Computed values

HSE06 predicts that an Er substitutional on Al in InAl3P4 (P-43m) (an ordered alloy) has a d_NN(Er–P) at q = 0 of 2.65 Å and an Er off-site displacement, q = 0 of 0.02 Å.